DFT results

CsLiTe2 (I-42d, No. 122) / r2SCAN+rVV10 / CIE 1976 lightness 42 / CIELAB red-green coordinate a* -7 / CIELAB b* (+ yellow, − blue) -5 / colour coordinate C* (CIELAB) 8
AlMoPt6 (P4/mmm, No. 123) / DFT (r2SCAN) / CIE 1976 lightness 83 / CIELAB red-green coordinate a* -1 / CIELAB b* (+ yellow, − blue) -1 / colour coordinate C* (CIELAB) 1